Simulation summary

Formula, Symmetry, Theory, Remark, Result
C4Hf2MoV, Pmmm, mBEEF, doubtful: it includes the strain energy of another functional's geometry, formation energy from the elements -0.5 eV/atom
Al2AsGa3N4, R3m, r2SCAN meta-GGA, -, volume 14 Å^3/atom